Computed values

compound; case; method; remark; vacuum potential energy step change from the unmodified surface, relative to the deep-slab potential [eV]
hydroxylated α-Al₂O₃(0001) with 15.3 bridging OH/nm², after substitution of 0.7 OH/nm² by Br; cell area 1.37 nm²; RPBE//r2SCAN+rVV10; -; 1.00
HF-adsorbed α-quartz SiO₂(0001) (0.7 molecules/nm², initially bare with Si–O–Si termination); cell area 1.44 nm²; RPBE//r2SCAN+rVV10; a rebuilt layer, which a real surface needn't reach; -0.02
initially clean amorphous HfO₂ after adsorption of 5.0 HBr/nm²; cell area 1.20 nm²; r2SCAN+rVV10; "a rebuilt layer, which a real surface needn't reach; one patch of a glass that a learned potential made"; 0.89
Si₀.₅Ge₀.₅(100)-(2×1) surface with one H on each dimer atom, after I has replaced 4.9 H per nm²; cell area 1.23 nm²; r2SCAN+rVV10; "one random arrangement of the alloy; this method missed its lab check on level shifts"; 0.75